{"formula": "star-C4 adsorbed on Al/Sc-terminated Al3Sc(111)", "case": "star-C4: three bare carbon atoms around a fourth", "xc": "r2SCAN+rVV10//rev-vdW-DF2", "remark": "the same calculation in rev-vdW-DF2 missed its lab check", "formation energy w.r.t. CH4(g) + H2(g) [eV]": 7.38}
{"formula": "OH-terminated amorphous Ta2O5 (4.7 OH nm⁻²)", "case": "reaction O-H* + MoCl5 → O-MoCl4* + HCl at a full inhibitor layer of acetylacetone (enol) (bound by Hacac + OH* → C5H7O2* + H2O; 3.1 per nm²), at a gas pressure of 10 Pa, in a 1.27 nm² simulation cell", "xc": "transition-state theory on optB88-vdW//r2SCAN+rVV10", "remark": "not checked against measurements; one patch of a glass that a learned potential made; the slab has a lower form; with estimated vibrations", "log10(k/s⁻¹) from the adsorbed state at 400 °C": 3.6}